[r2SCAN+U+rVV10] MnTeBr6 in R3 (remark: the magnetic order is undecided): largest site-resolved magnetic moment = 4.55 Bohr magnetons, volume magnetization μ0M = 0.00 T, ferromagnetic stabilization energy relative to the lowest competing magnetic order = 0.0 meV per magnetic atom
[r2SCAN+U] LiV₄O₈ in Pm, #6: largest site-resolved magnetic moment = 1.39 Bohr magnetons, volume magnetization μ0M = 0.43 T, ferromagnetic stabilization energy relative to the lowest competing magnetic order = 3 meV per magnetic atom
[r2SCAN+U] LiMnRuBr₆ in P312, #149 (remark: the magnetic order is undecided): largest site-resolved magnetic moment = 4.55 Bohr magnetons, volume magnetization μ0M = 0.00 T, ferromagnetic stabilization energy relative to the lowest competing magnetic order = -1 meV per magnetic atom
[r2SCAN] Ca3Fe2O5Cl2 in Fmm2: largest site-resolved magnetic moment = 3.60 Bohr magnetons, volume magnetization μ0M = 0.00 T, ferromagnetic stabilization energy relative to the lowest competing magnetic order = -378 meV per magnetic atom
[PBE] chromium(III) tantalate in I4₁md, #109: largest site-resolved magnetic moment = 2.34 Bohr magnetons, volume magnetization μ0M = 0.00 T, ferromagnetic stabilization energy relative to the lowest competing magnetic order = -5 meV per magnetic atom
[r2SCAN] Tc₃AlC in Pm3̄m, #221: largest site-resolved magnetic moment = 0.35 Bohr magnetons, volume magnetization μ0M = 0.00 T, unsigned degree of spin polarisation at EF = 0.0 %, ferromagnetic stabilization energy relative to the lowest competing magnetic order = -11 meV per magnetic atom
[r2SCAN+U] cubic perovskite KMnF3 in Pm-3m: largest site-resolved magnetic moment = 4.23 Bohr magnetons, volume magnetization μ0M = 0.00 T, ferromagnetic stabilization energy relative to the lowest competing magnetic order = -33 meV per magnetic atom; vs experiment: ordered moment = 5.1 μB (perovskite, for Mn, neutron diffraction)
[r2SCAN+U+rVV10] Mn₉Al₂Si₈O₂₄(OH)₈ in P1̄, #2 (remark: the magnetic order is undecided): largest site-resolved magnetic moment = 4.25 Bohr magnetons, volume magnetization μ0M = 0.10 T, ferromagnetic stabilization energy relative to the lowest competing magnetic order = -10 meV per magnetic atom
[PBE] NaMgMn2Te4 in I-4: largest site-resolved magnetic moment = 4.09 Bohr magnetons, volume magnetization μ0M = 0.38 T, unsigned degree of spin polarisation at EF = 100 %, ferromagnetic stabilization energy relative to the lowest competing magnetic order = 0.0 meV per magnetic atom
[r2SCAN] CuNi₂Cl₇ in P3̄, #147: largest site-resolved magnetic moment = 1.57 Bohr magnetons, volume magnetization μ0M = 0.10 T, ferromagnetic stabilization energy relative to the lowest competing magnetic order = -7 meV per magnetic atom
[r2SCAN] PuNb₂O₆ in Pmc2₁, #26: largest site-resolved magnetic moment = 4.51 Bohr magnetons, volume magnetization μ0M = 0.00 T, unsigned degree of spin polarisation at EF = 0.0 %, ferromagnetic stabilization energy relative to the lowest competing magnetic order = -4 meV per magnetic atom
[r2SCAN] GdLuGe in Pnma, #62: largest site-resolved magnetic moment = 7.51 Bohr magnetons, volume magnetization μ0M = 1.38 T, unsigned degree of spin polarisation at EF = 41 %, ferromagnetic stabilization energy relative to the lowest competing magnetic order = 70 meV per magnetic atom
[r2SCAN+U+rVV10] Fe3(HPO4)2(OH)5·2H2O in P1: largest site-resolved magnetic moment = 4.01 Bohr magnetons, volume magnetization μ0M = 0.00 T, ferromagnetic stabilization energy relative to the lowest competing magnetic order = -77 meV per magnetic atom
[r2SCAN+U] BaCo₂O₄ in I4̄, #82: largest site-resolved magnetic moment = 2.82 Bohr magnetons, volume magnetization μ0M = 0.21 T, unsigned degree of spin polarisation at EF = 100 %, ferromagnetic stabilization energy relative to the lowest competing magnetic order = -49 meV per magnetic atom
[PBE] Cs3CoI5 in I4/mcm: largest site-resolved magnetic moment = 2.30 Bohr magnetons, volume magnetization μ0M = 0.00 T, ferromagnetic stabilization energy relative to the lowest competing magnetic order = -1 meV per magnetic atom
[r2SCAN+U] Fe₂CrMoO₆ in R3, #146: largest site-resolved magnetic moment = 3.89 Bohr magnetons, volume magnetization μ0M = 0.44 T, ferromagnetic stabilization energy relative to the lowest competing magnetic order = -193.7 meV per magnetic atom
[r2SCAN+U] FeAlAs2O8 in Pmmm: largest site-resolved magnetic moment = 3.95 Bohr magnetons, volume magnetization μ0M = 0.00 T, ferromagnetic stabilization energy relative to the lowest competing magnetic order = -17 meV per magnetic atom
[PBEsol] Fe₅Si₃C in P6₃/mcm, #193: largest site-resolved magnetic moment = 1.18 Bohr magnetons, volume magnetization μ0M = 0.71 T, unsigned degree of spin polarisation at EF = 16 %, ferromagnetic stabilization energy relative to the lowest competing magnetic order = 11 meV per magnetic atom
[r2SCAN] GdIrPt in Imma, #74: largest site-resolved magnetic moment = 7.12 Bohr magnetons, volume magnetization μ0M = 1.51 T, unsigned degree of spin polarisation at EF = 5 %, ferromagnetic stabilization energy relative to the lowest competing magnetic order = 13 meV per magnetic atom
[r2SCAN+U] Co₂VO₅ in C2/c, #15: largest site-resolved magnetic moment = 2.90 Bohr magnetons, volume magnetization μ0M = 0.00 T
[r2SCAN+rVV10] CaNi3O6 in Cmcm: largest site-resolved magnetic moment = 1.59 Bohr magnetons, volume magnetization μ0M = 0.00 T, ferromagnetic stabilization energy relative to the lowest competing magnetic order = -8 meV per magnetic atom
[r2SCAN] Fe2CoAs3 in Cmc21: largest site-resolved magnetic moment = 2.43 Bohr magnetons, volume magnetization μ0M = 0.00 T, unsigned degree of spin polarisation at EF = 0.0 %, ferromagnetic stabilization energy relative to the lowest competing magnetic order = -22 meV per magnetic atom
[r2SCAN] CoOsTaO6 in P42nm: largest site-resolved magnetic moment = 2.40 Bohr magnetons, volume magnetization μ0M = 0.00 T
[r2SCAN+U] Cr₂TaO₆ in P4₂/mnm, #136: largest site-resolved magnetic moment = 2.16 Bohr magnetons, volume magnetization μ0M = 0.62 T, unsigned degree of spin polarisation at EF = 100 %, ferromagnetic stabilization energy relative to the lowest competing magnetic order = 36 meV per magnetic atom